cadmium zinc selenide (CdZnSe2) (No. 122), selenium on the zinc site / r²SCAN+rVV10 with HSE06 band edges / charge-state transition level (-/2-) referenced to the VBM: 1.75 eV / charge-state transition level (-/2-) under the CBM: 0.15 eV
zinc-blende GaN (No. 216), hydrogen interstitial / r²SCAN with HSE06 band edges / charge-state transition level (+/-) referenced to the VBM: 2.65 eV / charge-state transition level (+/-) under the CBM: 0.35 eV
Zn2SeS (R3m), Se vacancy / r²SCAN with HSE06 band edges / charge-state transition level (2+/0) referenced to the VBM: 1.21 eV / charge-state transition level (2+/0) under the CBM: 1.41 eV / charge-state transition level (0/2-) referenced to the VBM: 2.41 eV / charge-state transition level (0/2-) under the CBM: 0.20 eV
intermetallic BaMg5Bi4 (No. 164), barium interstitial / HSE06 (remark: further charges may be stable) / charge-state transition level (2+/+) referenced to the VBM: 0.56 eV / charge-state transition level (2+/+) under the CBM: 0.03 eV / charge-state transition level (+/0) referenced to the VBM: 0.59 eV / charge-state transition level (+/0) under the CBM: 0.00 eV
wurtzite-stannite Cu2ZnSiS4, zinc-site lithium / HSE06 / charge-state transition level (0/-) referenced to the VBM: 0.16 eV / charge-state transition level (0/-) under the CBM: 2.51 eV
zinc aluminum oxide (ZnAl10O16) (No. 160), aluminum vacancy, Wyckoff site 3a, x = 0, y = 0, z = 0.62 / r²SCAN with HSE06 band edges / charge-state transition level (2-/3-) referenced to the VBM: 2.59 eV / charge-state transition level (2-/3-) under the CBM: 3.81 eV
Ga2TeS2 (No. 9), hydrogen interstitial / HSE06 / charge-state transition level (+/-) referenced to the VBM: 1.66 eV / charge-state transition level (+/-) under the CBM: 0.87 eV
BaAg2SnSeS3 (P1), interstitial H / r²SCAN+rVV10 with HSE06 band edges / charge-state transition level (+/-) referenced to the VBM: 0.36 eV / charge-state transition level (+/-) under the CBM: 0.85 eV
Hf3O3N2 (No. 8), nitrogen interstitial / r²SCAN with HSE06 band edges / charge-state transition level (0/-) referenced to the VBM: 1.82 eV / charge-state transition level (0/-) under the CBM: 2.60 eV / charge-state transition level (-/3-) referenced to the VBM: 2.46 eV / charge-state transition level (-/3-) under the CBM: 1.97 eV
β-Ga2O3 (No. 12), sulfur–tin complex (S_O–Sn_Ga) / r²SCAN (remark: S_O–Sn_Ga(+5) may not be converged) / charge-state transition level (5+/3+) referenced to the VBM: -0.15 eV
indium gallium nitride (InGaN2) (No. 122), nitrogen-site carbon / r²SCAN with HSE06 band edges / charge-state transition level (3+/0) referenced to the VBM: 0.18 eV / charge-state transition level (3+/0) under the CBM: 1.32 eV / charge-state transition level (0/-) referenced to the VBM: 0.98 eV / charge-state transition level (0/-) under the CBM: 0.52 eV
beta-Si3N4 (No. 176), silicon-site phosphorus / PBE0 (remark: some electrons of P_Si(-3) may be the host's own) / charge-state transition level (-/3-) referenced to the VBM: 5.38 eV